Relaxed structures from a DFT study of interstitial H near the interface of Al2O3 on In0.5Ga0.5As(110)

They can include metastable forms and reference structures, such as a clean host or a free molecule. Learned potentials proposed many of the starting structures, and made any amorphous part.

A periodic cell (Al60As54Ga30H5In24O90, net moment 1 μB), relaxed in r2SCAN:
263
Lattice="11.849 0 0 0 12.4576 0 0.4713 -0.3127 30.4117" pbc="T T T"
As 1.674 3.973 0.213
As 7.606 7.907 0.198
As 1.712 8.067 0.251
As 1.666 12.25 0.351
Ga 3.149 5.987 0.529
Ga 9.055 1.761 0.644
As 7.708 3.9 0.556
Ga 9.104 5.985 0.732
Ga 9.008 9.861 0.668
As 7.763 12.092 0.812
Ga 2.75 1.919 0.911
Ga 2.785 10.14 0.89
H 8.569 12.103 2.094
In 0.263 3.963 2.425
In 6.18 8.01 2.394
In 0.288 8.055 2.447
In 0.194 12.207 2.523
As 10.493 1.878 2.636
In 6.066 3.964 2.583
As 4.471 6.032 2.634
As 4.498 10.064 2.644
As 10.478 10.092 2.64
As 4.441 1.921 2.686
As 10.502 6.018 2.734
In 5.889 12.234 2.699
As 1.739 3.962 4.636
As 1.76 8.084 4.649
As 7.658 8.1 4.608
Ga 9.034 1.879 4.66
As 7.68 3.967 4.668
Ga 3.146 6.017 4.688
Ga 9.059 6.043 4.721
Ga 3.117 10.148 4.702
Ga 9.026 10.163 4.652
As 1.753 12.238 4.663
As 7.639 12.263 4.689
Ga 3.083 1.881 4.752
As 10.386 1.904 6.745
In 0.14 3.977 6.705
In 6.089 3.976 6.75
In 0.132 8.133 6.694
In 6.081 8.121 6.699
As 10.381 10.217 6.724
In 0.141 12.284 6.719
As 4.473 1.911 6.803
As 4.482 6.05 6.761
As 10.392 6.057 6.797
As 4.489 10.209 6.753
In 6.078 12.292 6.788
Ga 9.037 1.929 8.831
As 1.71 4.008 8.814
As 7.665 4 8.85
Ga 3.084 6.077 8.792
As 1.719 8.161 8.785
As 7.668 8.153 8.797
Ga 3.089 10.231 8.783
Ga 9.023 10.233 8.785
As 1.724 12.314 8.81
Ga 3.083 1.936 8.854
Ga 9.031 6.076 8.855
As 7.668 12.318 8.864
As 4.465 6.096 10.834
As 4.483 10.257 10.812
In 6.041 -0.101 10.924
As 4.439 1.961 10.933
As 10.368 1.961 10.926
In 6.059 4.018 10.924
In 11.985 4.019 10.917
As 10.385 6.103 10.93
In 6.058 8.166 10.863
In 11.978 8.189 10.871
As 10.365 10.266 10.851
In 11.978 12.342 10.889
Ga 8.909 10.308 12.849
As 1.764 -0.131 12.944
Ga 3.117 6.122 12.884
As 1.761 8.207 12.916
Ga 3.156 10.274 12.873
As 7.585 -0.058 13.031
Ga 3.114 1.963 13.037
Ga 8.98 1.985 13.003
As 1.764 4.048 12.977
As 7.603 4.064 13.044
Ga 8.99 6.121 12.984
As 7.613 8.187 12.967
As 10.263 10.271 14.848
In 11.853 -0.136 14.876
In 11.919 8.288 14.924
As 4.555 10.361 14.892
As 10.454 2.022 15.005
As 4.38 6.145 14.993
As 10.413 6.139 15.014
In 12.037 4.079 15.063
In 6.002 8.195 15.055
As 4.451 1.989 15.166
In 6.011 4.07 15.168
In 6.208 -0.03 15.313
Ga 2.605 6.472 16.686
Ga 2.972 10.297 16.734
As 1.616 -0.068 16.92
Ga 8.909 10.275 16.908
Ga 2.798 2.063 17.021
As 7.929 3.824 17.016
Ga 9.01 6.027 17.039
As 1.332 8.479 17.134
As 7.571 8.071 17.174
Ga 9.621 1.749 17.347
As 1.5 4.285 17.33
As 7.8 -0.021 17.419
H 3.914 10.373 17.999
H 7.176 3.961 18.326
O 3.582 6.692 18.317
O 10.328 10.033 18.261
O 10.817 2.881 18.457
O 3.395 1.497 18.892
O 9.964 5.595 18.857
O 10.471 0.547 18.98
O 4.971 4.121 19.123
Al 11.337 4.497 19.11
Al 10.974 11.394 19.175
Al 2.097 0.187 19.283
Al 3.785 5.34 19.4
Al 3.859 7.901 19.565
Al 7.037 8.484 19.612
O 5.169 9.072 19.559
Al 9.736 9.154 19.705
O 8.04 9.919 19.661
O 0.78 11.237 19.717
O 8.763 7.712 19.87
Al 11.159 1.882 19.956
Al 4.018 2.738 19.982
O 6.257 11.617 20.039
O 2.765 4.141 20.226
O 3.193 11.325 20.229
O 1.095 1.418 20.252
Al 8.993 6.081 20.261
O 2.288 8.413 20.327
Al 4.853 10.657 20.31
O 5.927 2.349 20.387
Al 6.238 4.066 20.379
O 0.69 5.752 20.397
O 7.339 5.44 20.526
O 4.513 6.556 20.518
Al 1.874 10.155 20.514
O 11.285 8.604 20.637
Al 6.303 0.726 20.736
O 10.916 3.666 20.745
O 10.062 10.803 20.728
Al 8.088 11.25 20.739
Al 0.771 7.447 20.895
O 8.036 0.582 21.08
O 6.693 7.992 21.382
Al 1.647 4.674 21.491
Al 5.929 6.368 21.602
O 10.645 1.241 21.653
O 3.539 2.203 21.665
Al 1.848 1.849 21.778
O 5.434 4.546 21.903
O 9.81 5.992 21.878
O 5.226 0.465 22.049
Al 11.168 10.003 21.95
O 1.18 10.013 22.128
O 4.975 10.224 22.074
Al 8.989 1.47 22.215
Al 10.189 4.26 22.256
O 7.751 10.543 22.369
O 1.119 3.258 22.504
Al 6.457 9.305 22.536
O 8.722 3.199 22.61
O 2.605 5.496 22.714
O 0.552 7.127 22.704
O 1.403 0.554 22.928
Al 11.453 0.482 23.029
Al 4.815 2.024 22.99
Al 10.614 7.196 23.032
O 5.189 6.635 23.169
O 10.416 8.932 23.163
O 11.015 11.303 23.25
Al 4.743 11.65 23.196
Al 4.304 5.079 23.334
O 8.925 0.503 23.692
O 11.116 4.454 23.727
Al 1.966 9.714 23.685
O 2.876 8.225 23.809
O 6.432 2.007 23.883
Al 1.938 6.667 23.933
Al 7.935 11.458 23.926
O 4.262 3.468 24.038
O 4.074 0.776 24.133
Al 7.571 3.343 24.129
O 3.223 10.93 24.093
O 6.143 8.775 24.163
O 6.231 11.724 24.154
O 11.171 1.622 24.337
Al 0.449 3.065 24.288
Al 2.331 0.649 24.448
Al 4.514 7.7 24.39
O 10.099 6.757 24.645
Al 10.705 10.116 24.569
O 6.902 4.791 24.693
O 2.051 2.309 24.932
O 3.573 6.08 24.905
O 0.689 9.778 24.862
O 8.857 10.347 24.91
Al 9.504 1.325 25.22
Al 5.953 0.679 25.278
Al 11.201 5.382 25.31
O 8.811 2.962 25.357
O 0.88 6.453 25.409
Al 3.674 2.869 25.581
O 12.078 3.888 25.848
O 7.682 0.49 25.93
Al 6.552 8.556 25.887
Al 3.349 11.113 25.916
O 2.052 -0.134 25.989
O 7.511 7.061 26.105
O 4.811 8.242 26.097
Al 9.268 7.066 26.199
O 4.974 1.855 26.33
Al 6.819 5.372 26.322
O 10.78 10.484 26.329
O 4.943 11.581 26.286
Al 3.735 5.682 26.646
O 2.964 4.05 26.74
Al 0.682 10.09 26.696
Al 8.967 10.207 26.723
O 10.181 5.679 26.809
O 2.548 9.819 26.77
O 10.083 1.372 26.86
O 7.12 9.896 26.882
O 5.328 5.523 27.081
Al 8.966 3.155 27.15
Al 1.132 6.89 27.177
O 9.466 8.511 27.173
Al 1.282 3.745 27.254
O 2.868 7.05 27.425
O 7.686 4.372 27.531
O 12.226 8.459 27.482
Al 3.72 8.643 27.472
Al 1.749 0.411 27.741
Al 7.908 0.399 27.692
Al 5.754 10.801 27.672
O 0.927 2.038 27.8
O 0.507 11.569 27.936
O 0.749 5.315 27.974
O 9.043 11.519 27.971
Al 4.929 1.26 28.077
Al 11.056 1.909 28.205
O 8.032 2.044 28.23
O 10.396 3.543 28.213
O 6.269 -0.06 28.292
O 3.358 0.599 28.262
O 4.733 9.641 28.448
Al 10.856 5.296 28.527
Al 10.728 8.452 28.463
Al 10.712 11.564 28.733
Al 6.934 3.33 28.875
O 5.397 2.615 29.017
O 10.679 6.91 29.142
O 10.681 0.766 29.494
O 10.607 9.919 29.453
H 4.688 5.696 29.796
H 10.733 4.853 30.224

A periodic cell (Al60As54Ga30H5In24O90, net moment 1 μB), relaxed in r2SCAN:
263
Lattice="11.849 0 0 0 12.4576 0 0.4713 -0.3127 30.4117" pbc="T T T"
As 7.326 8.419 0.149
As 1.628 4.168 0.193
As 1.62 0.124 0.313
As 7.609 4.379 0.451
Ga 3.19 6.063 0.524
Ga 9.119 2.338 0.649
Ga 8.803 6.567 0.627
As 1.889 8.331 0.598
As 7.836 0.053 0.723
Ga 8.891 10.197 0.662
Ga 2.816 2.186 0.915
Ga 2.821 10.59 0.933
H 8.732 0.151 1.941
In 0.222 4.226 2.435
In 0.125 0.059 2.501
As 10.369 6.27 2.532
In 6.066 8.318 2.45
In 5.996 0.042 2.611
In 6.061 4.28 2.572
As 4.407 6.294 2.65
In 0.131 8.326 2.609
As 10.403 10.394 2.604
As 4.492 2.171 2.668
As 10.453 2.184 2.731
As 4.461 10.402 2.687
As 1.701 0.048 4.633
As 1.71 4.216 4.623
Ga 9.016 6.273 4.644
As 7.63 8.34 4.582
As 7.629 0.05 4.682
Ga 3.071 2.134 4.718
Ga 9.026 2.12 4.74
As 7.655 4.194 4.655
Ga 3.09 6.267 4.718
As 1.722 8.338 4.682
Ga 3.055 10.434 4.735
Ga 8.992 10.422 4.656
In 0.115 0.032 6.721
In 0.114 4.177 6.707
In 6.057 4.178 6.743
As 10.362 6.25 6.725
In 6.06 8.322 6.695
In 11.943 8.334 6.735
As 4.463 10.404 6.747
As 10.358 10.416 6.716
In 6.051 0.034 6.773
As 4.444 2.107 6.776
As 10.37 2.103 6.804
As 4.459 6.252 6.757
As 1.712 0.009 8.799
Ga 3.065 2.096 8.842
As 1.699 4.167 8.801
As 7.644 4.157 8.835
Ga 3.066 6.241 8.798
Ga 9.01 6.233 8.814
As 1.702 8.317 8.799
As 7.657 8.313 8.779
Ga 3.075 10.388 8.79
Ga 9.003 10.403 8.786
As 7.641 0.019 8.852
Ga 9.012 2.088 8.866
As 4.453 6.213 10.832
As 4.477 10.366 10.807
As 10.353 10.381 10.848
In 6.031 0.011 10.925
In 11.968 -0.003 10.883
As 4.431 2.072 10.918
As 10.363 2.073 10.935
In 6.044 4.138 10.916
In 11.974 4.136 10.906
As 10.374 6.214 10.896
In 6.053 8.278 10.854
In 11.962 8.306 10.888
As 1.757 -0.059 12.935
Ga 3.103 6.203 12.881
As 1.752 8.287 12.928
Ga 3.154 10.349 12.869
Ga 8.908 10.383 12.855
As 7.582 0.016 13.028
Ga 3.109 2.032 13.026
Ga 8.972 2.06 12.993
As 1.763 4.12 12.962
As 7.601 4.14 13.032
Ga 8.994 6.2 12.966
As 7.613 8.258 12.955
In 11.845 -0.103 14.866
As 10.257 10.303 14.863
As 4.576 10.405 14.875
As 10.451 2.059 14.982
In 12.039 4.11 15.045
As 4.371 6.178 14.986
As 10.439 6.186 14.998
In 5.997 8.226 15.038
In 11.946 8.347 14.967
In 5.989 4.1 15.139
As 4.447 2.007 15.163
In 6.229 0.006 15.322
Ga 2.606 6.454 16.692
Ga 3.035 10.33 16.744
As 1.596 -0.095 16.921
Ga 8.912 10.263 16.929
Ga 2.792 2.019 17.021
As 7.915 3.836 16.983
Ga 9.022 6.021 17
As 7.571 8.056 17.156
As 1.4 8.499 17.168
Ga 9.579 1.775 17.29
As 1.497 4.251 17.325
As 7.81 -0.016 17.451
H 4.013 10.483 17.983
H 7.178 3.986 18.3
O 3.585 6.6 18.325
O 10.326 9.952 18.281
O 10.814 2.777 18.444
O 9.978 5.507 18.845
O 3.397 1.407 18.891
O 10.457 0.44 19.046
O 4.977 4.016 19.122
Al 11.34 4.395 19.081
Al 10.979 11.303 19.204
Al 2.099 0.099 19.282
Al 3.785 5.233 19.389
Al 3.859 7.797 19.583
Al 7.035 8.398 19.598
O 5.155 8.978 19.561
Al 9.738 9.055 19.714
O 8.047 9.825 19.676
O 0.788 11.135 19.725
O 8.757 7.613 19.859
Al 11.161 1.777 19.959
Al 4.025 2.632 19.986
O 6.267 11.512 20.053
O 2.775 4.03 20.226
Al 8.997 5.98 20.239
O 3.192 11.237 20.249
O 1.101 1.318 20.264
Al 4.849 10.568 20.307
O 5.935 2.243 20.39
Al 6.245 3.959 20.373
O 0.708 5.651 20.405
O 2.295 8.317 20.354
O 7.345 5.336 20.525
O 4.516 6.443 20.52
Al 1.88 10.062 20.533
Al 6.315 0.621 20.743
O 10.933 3.559 20.728
O 11.277 8.486 20.663
O 10.068 10.694 20.762
Al 8.101 11.148 20.757
Al 0.784 7.344 20.89
O 8.043 0.472 21.107
O 6.689 7.892 21.371
Al 1.656 4.559 21.486
Al 5.939 6.26 21.591
O 10.664 1.147 21.693
O 3.548 2.089 21.671
Al 1.856 1.732 21.79
O 5.445 4.433 21.901
O 9.819 5.882 21.859
Al 11.17 9.899 21.975
O 5.246 0.358 22.066
O 1.178 9.913 22.149
O 4.976 10.132 22.081
Al 9.004 1.356 22.234
Al 10.196 4.147 22.232
O 7.762 10.424 22.384
O 1.135 3.147 22.516
Al 6.451 9.202 22.523
O 8.73 3.091 22.6
O 2.626 5.38 22.707
O 0.565 7.024 22.701
O 1.407 0.446 22.952
Al 4.822 1.911 22.993
Al 10.623 7.1 22.986
Al 11.459 0.369 23.063
O 5.203 6.523 23.163
O 10.412 8.826 23.18
Al 4.758 11.548 23.223
Al 4.327 4.959 23.326
O 11.034 11.187 23.306
O 8.933 0.384 23.715
O 11.122 4.327 23.707
Al 1.965 9.6 23.704
O 2.892 8.115 23.805
O 6.446 1.901 23.89
Al 1.961 6.557 23.9
Al 7.957 11.328 23.935
O 4.271 3.353 24.043
O 4.084 0.672 24.147
Al 7.584 3.241 24.11
O 3.212 10.825 24.112
O 6.13 8.682 24.155
O 6.26 11.628 24.178
Al 0.458 2.936 24.291
O 11.174 1.5 24.379
Al 4.526 7.582 24.378
Al 2.342 0.519 24.473
O 6.891 4.69 24.644
O 10.114 6.644 24.602
Al 10.717 9.984 24.607
O 3.591 5.964 24.906
O 0.682 9.589 24.894
O 8.876 10.224 24.95
O 2.056 2.189 24.951
Al 9.486 1.226 25.244
Al 11.222 5.274 25.247
Al 6.002 0.597 25.284
O 8.813 2.874 25.346
O 0.901 6.336 25.374
Al 3.688 2.733 25.58
O 12.079 3.789 25.843
Al 6.558 8.441 25.865
Al 3.335 10.979 25.949
O 2.062 -0.255 26.014
O 7.714 0.425 25.975
O 7.515 6.942 26.044
Al 9.261 6.958 26.129
O 4.842 8.064 26.099
O 5.009 1.748 26.339
Al 6.835 5.247 26.276
O 4.944 11.418 26.285
O 10.789 10.266 26.405
Al 3.777 5.547 26.639
O 2.978 3.931 26.737
O 2.562 9.598 26.729
Al 0.701 9.834 26.738
O 10.206 5.602 26.755
Al 8.956 10.039 26.766
O 10.054 1.374 26.899
O 7.122 9.749 26.893
O 5.364 5.356 27.093
Al 1.183 6.73 27.115
Al 8.981 2.993 27.164
Al 1.301 3.593 27.234
O 9.44 8.307 27.237
O 7.735 4.269 27.47
O 2.897 6.9 27.454
Al 3.769 8.491 27.458
O 12.167 8.186 27.595
Al 5.762 10.683 27.676
Al 1.754 0.243 27.811
Al 7.941 0.3 27.753
O 0.943 1.915 27.802
O 0.738 5.204 27.949
O 0.657 11.246 27.924
O 9.061 11.387 27.942
Al 4.956 1.152 28.088
O 3.4 0.456 28.223
O 6.284 -0.177 28.294
Al 11.076 1.761 28.297
O 8.008 1.967 28.293
O 10.406 3.45 28.303
Al 10.847 5.148 28.35
O 4.73 9.521 28.442
Al 10.631 8.187 28.58
Al 10.804 11.324 28.6
Al 6.912 3.306 28.843
O 5.396 2.528 29.031
O 10.942 0.424 29.343
O 10.492 6.559 29.341
O 10.59 9.73 29.444
H 4.664 5.936 29.754
H 1.463 8.21 29.807

A periodic cell (Al60As54Ga30H5In24O90, charge -1), relaxed in r2SCAN:
263
Lattice="11.849 0 0 0 12.4576 0 0.4713 -0.3127 30.4117" pbc="T T T"
As 1.819 4.385 0.13
As 7.333 8.504 0.142
Ga 9.338 2.508 0.428
As 7.561 4.368 0.429
As 1.92 0.424 0.483
Ga 3.372 2.556 0.54
Ga 3.325 6.29 0.513
Ga 8.749 6.594 0.547
As 7.929 0.122 0.578
As 1.94 8.479 0.561
Ga 8.933 10.279 0.564
Ga 2.932 10.701 0.845
H 8.888 0.385 1.724
In 0.36 4.325 2.343
As 10.412 6.33 2.431
In 0.177 0.241 2.501
In 6.159 0.154 2.512
In 0.15 8.417 2.547
In 6.132 8.446 2.453
As 10.486 10.524 2.504
As 4.64 2.282 2.613
As 10.489 2.351 2.646
In 6.165 4.396 2.62
As 4.547 10.553 2.635
As 4.506 6.414 2.667
As 7.741 8.455 4.549
As 1.773 0.153 4.604
As 7.737 0.158 4.625
Ga 3.154 2.235 4.62
As 1.788 4.314 4.574
Ga 9.125 6.38 4.589
As 1.773 8.434 4.618
Ga 9.105 10.538 4.588
Ga 9.129 2.238 4.691
As 7.762 4.314 4.673
Ga 3.157 6.372 4.693
Ga 3.118 10.531 4.667
In 6.147 8.414 6.648
In 0.194 0.124 6.699
In 6.131 0.122 6.699
As 4.513 2.191 6.71
In 0.196 4.262 6.663
In 6.122 4.268 6.722
As 4.529 6.349 6.734
As 10.451 6.343 6.69
In 0.178 8.43 6.696
As 4.532 10.49 6.688
As 10.438 10.508 6.68
As 10.447 2.192 6.773
As 7.723 8.388 8.749
Ga 3.153 10.463 8.746
Ga 9.07 10.481 8.75
As 1.787 0.083 8.776
As 7.699 0.093 8.804
Ga 3.143 2.168 8.796
Ga 9.076 2.162 8.828
As 1.773 4.241 8.767
As 7.709 4.233 8.812
Ga 3.138 6.319 8.776
Ga 9.083 6.308 8.777
As 1.773 8.396 8.769
As 4.51 6.273 10.82
In 6.115 8.337 10.825
As 4.538 10.427 10.776
As 10.409 10.443 10.825
In 0.18 0.057 10.857
In 6.095 0.072 10.888
As 4.488 2.131 10.894
As 10.421 2.132 10.902
In 0.19 4.193 10.871
In 6.104 4.197 10.891
As 10.435 6.273 10.871
In 0.173 8.368 10.856
Ga 3.202 10.399 12.839
Ga 8.965 10.427 12.845
As 1.796 -0.014 12.924
As 1.807 4.162 12.944
Ga 3.151 6.248 12.872
As 1.8 8.336 12.906
As 7.666 8.3 12.932
As 7.635 0.061 13.001
Ga 3.157 2.073 13.012
Ga 9.028 2.102 12.965
As 7.656 4.184 13.006
Ga 9.054 6.245 12.952
As 4.625 10.439 14.839
In 11.886 -0.075 14.873
As 10.296 10.33 14.868
As 10.48 2.086 14.969
In 12.073 4.132 15.029
As 4.408 6.205 14.981
As 10.485 6.223 14.998
In 6.038 8.256 15.013
In 12.003 8.383 14.96
In 6.021 4.121 15.098
As 4.474 2.029 15.163
In 6.276 0.038 15.301
Ga 2.629 6.433 16.698
Ga 3.111 10.356 16.734
As 1.629 -0.105 16.924
Ga 8.93 10.273 16.936
Ga 2.807 2.013 17.044
As 7.919 3.872 16.958
Ga 9.045 6.045 16.998
As 7.58 8.082 17.145
As 1.475 8.52 17.152
Ga 9.575 1.82 17.28
As 1.5 4.237 17.321
As 7.831 0.001 17.45
H 4.115 10.537 17.945
H 7.133 4.04 18.238
O 10.294 9.93 18.32
O 3.571 6.544 18.35
O 10.817 2.751 18.463
O 9.969 5.481 18.846
O 3.371 1.38 18.918
O 10.419 0.406 19.109
Al 11.328 4.374 19.13
O 4.967 3.965 19.173
Al 2.065 0.07 19.311
Al 10.946 11.273 19.265
Al 3.776 5.185 19.427
O 5.135 8.922 19.545
Al 3.824 7.753 19.604
Al 7 8.357 19.613
Al 9.691 9.006 19.735
O 0.771 11.108 19.737
O 8.703 7.554 19.815
O 8.009 9.783 19.752
Al 11.112 1.748 20.007
Al 3.992 2.584 20.041
O 6.244 11.495 20.067
Al 8.963 5.929 20.237
O 3.176 11.173 20.238
O 1.06 1.306 20.275
O 2.751 3.993 20.258
Al 4.841 10.517 20.299
Al 6.215 3.9 20.446
O 0.666 5.592 20.403
O 2.25 8.275 20.355
O 5.896 2.189 20.451
O 7.32 5.271 20.539
O 4.493 6.409 20.545
Al 1.848 10.031 20.579
O 11.19 8.402 20.683
Al 6.268 0.571 20.826
O 10.862 3.517 20.753
O 10.039 10.655 20.801
Al 8.084 11.113 20.833
Al 0.736 7.3 20.896
O 7.997 0.431 21.184
O 6.687 7.832 21.389
Al 1.629 4.523 21.522
Al 5.904 6.218 21.628
O 3.498 2.028 21.709
O 10.598 1.132 21.763
Al 1.795 1.696 21.827
O 9.779 5.83 21.852
O 5.415 4.399 21.953
Al 11.108 9.845 22.023
O 5.015 10.046 22.046
O 5.175 0.297 22.124
O 1.08 9.808 22.149
Al 8.941 1.323 22.322
Al 10.128 4.092 22.268
Al 6.468 9.15 22.545
O 7.753 10.405 22.465
O 1.111 3.125 22.558
O 8.646 3.058 22.657
O 2.602 5.379 22.706
O 0.517 6.968 22.691
O 1.299 0.415 22.924
Al 10.577 7.068 22.962
Al 11.39 0.33 23.128
Al 4.752 1.846 23.066
O 5.159 6.489 23.19
O 10.329 8.784 23.211
Al 4.701 11.432 23.202
O 10.987 11.139 23.349
Al 4.282 4.916 23.383
O 11.058 4.214 23.733
Al 1.926 9.631 23.73
O 3.051 10.973 23.675
O 8.864 0.358 23.806
O 2.851 8.121 23.847
O 6.37 1.841 23.937
Al 1.914 6.55 23.898
Al 7.877 11.32 24.047
O 4.163 3.298 24.081
Al 7.487 3.18 24.174
O 6.12 8.622 24.168
O 6.152 11.504 24.239
O 4.087 0.671 24.31
Al 2.333 0.169 24.405
Al 0.444 2.804 24.356
Al 4.476 7.552 24.396
O 11.082 1.432 24.473
O 10.048 6.556 24.542
O 6.775 4.627 24.709
Al 10.694 9.957 24.657
O 3.545 5.92 24.913
O 0.591 9.425 24.883
O 1.966 1.926 24.97
O 8.885 10.215 25.012
Al 11.184 5.195 25.229
Al 5.796 0.467 25.35
Al 9.442 1.193 25.347
O 0.852 6.268 25.347
O 8.701 2.811 25.426
Al 3.548 2.544 25.563
O 1.755 11.77 25.788
O 12.057 3.72 25.862
Al 6.524 8.361 25.865
O 7.554 0.285 26.02
O 7.467 6.87 26.085
Al 9.216 6.921 26.053
O 4.841 7.957 26.121
Al 6.721 5.2 26.338
O 4.777 11.443 26.392
O 4.91 1.706 26.482
O 10.848 10.425 26.517
Al 3.682 5.435 26.628
Al 0.826 9.891 26.647
O 2.885 3.821 26.713
O 10.162 5.606 26.706
O 2.611 9.555 26.758
Al 8.869 10.02 26.794
Al 3.069 11.308 26.844
O 7.058 9.692 26.879
O 9.833 1.31 27.089
Al 1.132 6.695 27.08
O 9.45 8.315 27.11
Al 8.791 2.95 27.241
O 5.249 5.263 27.174
Al 1.221 3.551 27.302
O 2.846 6.827 27.434
Al 3.746 8.414 27.438
O 12.148 8.162 27.524
O 7.556 4.221 27.556
Al 5.723 10.61 27.66
Al 7.86 0.249 27.788
O 0.658 5.188 27.945
O 8.987 11.329 27.978
O 3.131 0.2 28.054
Al 4.79 0.952 28.115
O 0.83 2.019 28.102
O 0.905 10.993 28.087
O 10.23 3.505 28.211
O 7.713 1.925 28.304
Al 10.759 5.151 28.293
Al 10.876 11.134 28.311
O 6.179 -0.274 28.381
Al 10.897 1.809 28.544
Al 10.632 8.156 28.481
O 4.668 9.488 28.451
Al 1.321 0.235 28.666
Al 6.679 3.242 28.913
O 11.332 0.182 29.072
O 5.128 2.297 29.273
O 10.413 6.563 29.281
O 10.563 9.675 29.356
H 1.572 8.329 29.724
H 4.847 6.185 29.79
